DFT results

Task: estimate the PBEsol on r2SCAN geometries result for Mg in solid solution in cubic TiRu in #221 (chemical potentials bounded by the elemental phases or spontaneous vacancy formation, competing compounds not considered) (remark: the same calculation in r2SCAN missed its lab check; may not be converged with the cell's size; this route is in doubt).
Answer: Ru-rich equilibrium activation enthalpy of diffusion via V_Ti, with its most stable site as the zero of energy 5.15 eV and activation energy for Ti-vacancy-mediated diffusion at equilibrium under Ti-rich conditions, referenced to the most stable site 6.99 eV

Task: estimate the PBEsol result for rocksalt MgO with 1 Mg replaced by Zn in a supercell of 16 formula units (stress-free, space group Im-3m, pseudocubic axes a ≤ b ≤ c, single domain at 0 K and fixed strain) (remark: not checked against measurements; r2SCAN+rVV10 misses the rise in permittivity seen in real (Be,Mg)O films).
Answer: differential permittivity along c averaged over fields from −1 to +1 MV/cm 10.7, change in c-axis polarization from 0 to 1 MV/cm 0.86 μC/cm² and ESD at 1 MV/cm along c 0.43 J/cm³

Q: What does r2SCAN ΔSCF give for an O atom (of a hydroxyl; neighbours In at 2.14 Å (which has 6 O), In at 2.21 Å (5 O); H at 0.985 Å; 0.99 Å from the defect) at interstitial H (charge -1; as a hydroxyl; nearest metals In at 2.6 Å, In at 2.7 Å, In at 2.7 Å, In at 3.0 Å and In at 3.1 Å) in amorphous In-Ga-Zn oxide (In:Ga:Zn = 4:1:1) (remark: a learned potential made the glass; it may ionize in a larger cell; metals trap two of the electrons, and in HSE06 such forms are almost never as stable as charge +1; without the cell's charged background, about 0.2 eV higher per unit of positive charge)?
A: The O 1s BE shift vs. mean O BE of the defect-free film is 0.86 eV.

Task: estimate the r2SCAN+rVV10 on r2SCAN geometries result for cleavage along the (0001) plane of hexagonal tantalum nitride (TaN) in #189 (ε phase, cleaved through an atomic plane whose atoms are split between the two halves, N-terminated on one side and Ta+N-terminated on the other) (remark: not checked against measurements; r2SCAN probably overstates the clean faces' magnetism; this cut was chosen for its relaxed work, and a flat one may break fewer bonds).
Answer: sum of the unrelaxed surface energies of the two cleavage faces (γ1 + γ2) 9.00 J m⁻² and ideal cleavage strength (rigid separation, estimated at the opening where the r2SCAN stress peaks) 66.5 GPa